Relaxed structures from a DFT study of an ordered alloy with Sn on 1 of 16 Ge sites in Ge (Fd-3m); neutral Ge15Sn cell of symmetry F-43m, in shear on (111) along [11-2]

They can include metastable forms, forms that only their symmetry keeps from distorting, and reference structures, such as a clean host or a free molecule. Many lattices were held, and may come from another functional.

The crystal with its guest (Ge15Sn), relaxed in RPBE with its shear strain held at 22.75% and its other strains free:
{"group": "Cm", "cell": {"a": 13.721, "b": 8.525, "c": 9.196, "beta": 131.41}, "sites": [["Ge", "2a", 0.0005, 0, 0.5], ["Ge", "2a", 0.3744, 0.5, 0.6129], ["Ge", "2a", 0.3746, 0.5, 0.1369], ["Ge", "2a", 0.3784, 0, 0.1304], ["Ge", "2a", 0.3784, 0, 0.6272], ["Ge", "2a", 0.4947, 0, 0.9943], ["Ge", "2a", 0.4963, 0, 0.496], ["Ge", "4b", 0.1305, 0.2521, 0.6308], ["Ge", "4b", 0.1321, 0.2592, 0.1329], ["Ge", "4b", 0.2462, 0.2502, 0.4945], ["Ge", "4b", 0.2462, 0.2503, 0.9972], ["Sn", "2a", 0.4927, 0.5, 0.9917]]}
